Simulation summary

GGA-PBE predicts that chalcopyrite zinc germanium diarsenide (+1.5% axial strain along [001] at fixed cross-section) has a ⟨d<sub>NN</sub>⟩ of 2.494 Å, a minimum first-shell coordination distance d<sub>min</sub> of As of 2.494 Å and a largest As–ligand distance in the first coordination shell of 2.494 Å.
LDA predicts that orthorhombic ordered Nb<sub>0.5</sub>Ta<sub>0.5</sub>Si (Pmmm) (using the VTaSi<sub>2</sub> cell parameters) has a ⟨d<sub>NN</sub>⟩ of 2.522 Å and a ⟨d⟩ from the Nb site to its 12 NNs of 2.725 Å.